Computed values

Zr3GeTe3 in I4132 by r²SCAN+rVV10 → Fermi-level density of states g(EF) in the presence of SOC 0.39 per eV per atom